DFT results

formula & method & nearest surface Ru distance from adsorbate C [Å] & nearest surface Ru distance from adsorbate N [Å] & maximum C–N bond distance in the adsorbate [Å] & r(C–C) within the adsorbate [Å] \\
\hline
CH$_3$NC(CH$_3$)NC on the (10$\bar{1}$5) surface of ruthenium & rev-vdW-DF2 & 2.07 & 2.08 & 1.46 & 1.49 \\